formula  case  theory  remark  piezoelectric constant e33 [C/m²]  piezoelectric constant e31 [C/m²]  piezoelectric constant e15 [C/m²]  piezoelectric constant e31,f of a clamped film [C/m²]
wurtzite GaN in which Be replaces 8.33% of the cations and O replaces 8.33% of the anions  0 GPa, Ga$_{44}$Be$_4$N$_{44}$O$_4$ quasirandom supercell, single configuration, one polar domain  DFT-PBEsol  not checked against measurements  0.79  -0.18  -0.15  -0.36